First-principles data

Calculations on the gas-phase ion-pair formation e⁻ + MnBr(CO) → MnBr⁻ + CO⁺ + e⁻ with B2GP-PLYP-D3(BJ)//ωB97X-D3(BJ) (remark: not checked against measurements; spin-contaminated) yield a minimum energy thermochemically required for the reaction at 0 K of 12.88 eV.

Calculations on the gas-phase dissociative ionization e⁻ + RuFCl2 → RuCl2 + F⁺ + 2 e⁻ with r²SCAN-D4//ωB97X-D3(BJ) (remark: not checked against measurements) yield a minimum energy thermochemically required for the reaction at 0 K of 21.22 eV.

Calculations on the gas-phase ion-pair formation e⁻ + IrF(NH2) → IrF⁺ + NH2⁻ + e⁻ with PBE0-D3(BJ)//ωB97X-D3(BJ) (remark: not checked against measurements; a ground state's spin is unsure) yield a minimum energy thermochemically required for the reaction at 0 K of 12.53 eV.

With CCSD(T)//ωB97X-D3(BJ), we obtain for electron-impact cracking of HfCl2(NH2) gas to HfCl(NH2)⁺ + Cl + 2e⁻ (remark: not checked against measurements) a minimum energy thermochemically required for the reaction at 0 K of 12.14 eV.